Compound	Space group	Case	Functional	Remark	Result
Mo	Im-3m	free-standing 1.04 nm diameter [110] nanowire, 24 atoms per repeat	RPBE on rescaled r2SCAN geometries	-	Fermi-level DOS per atom 0.846 states/(eV atom)
MoSi2	I4/mmm	antisite disorder, long-range order parameter 0.50, where 1 is ordered and 0 random	LDA on PBEsol geometries	run without spin, though such a defect may be magnetic; the lattice partly rebuilt itself on relaxing; a cell changed shape, which a film might not allow	Fermi-level DOS per atom 0.38 states/(eV atom); E − E_perfect per atom 0.437 eV/atom
MoP	P-6m2	free-standing 0.48 nm diameter [2-1-10] nanowire, 4 atoms per repeat, as Mo2P2	PBEsol + non-self-consistent spin-orbit coupling on rescaled r2SCAN geometries	-	Fermi-level DOS per atom 1.26 states/(eV atom)
Rh	No. 225	randomly distributed C interstitials, defect-to-lattice-site ratio 12.0:100	r2SCAN on PBEsol geometries	-	Fermi-level DOS per atom 1.4 states/(eV atom)
NiSi2	Fm-3m	randomly placed P atoms on Si sites, 2.9 per 100 lattice sites, or 4% of the Si sites	LDA on PBEsol geometries	-	Fermi-level DOS per atom 0.32 states/(eV atom)
Ru	No. 194	unsupported 1.07-nm-thick nanosheet with (0001) faces, made, slab of 5 atomic layers, ordered F adlayer (7.9 atoms/nm²) on the top surface	r²SCAN	-	electronic density of states D(EF) per atom of the conducting material 1.02 states/(eV atom)
Al	Fm-3m	free-standing 0.95 nm diameter [111] nanowire, 31 atoms per repeat	PBEsol on rescaled r2SCAN geometries	-	Fermi-level DOS per atom 0.830 states/(eV atom)
AlNi	No. 221	unsupported 1.29-nm-thick nanosheet with (100) faces, made, 9 atomic planes, top and bottom surfaces terminated by aluminum	RPBE on rescaled r2SCAN geometries	-	Fermi-level DOS per atom 0.532 states/(eV atom)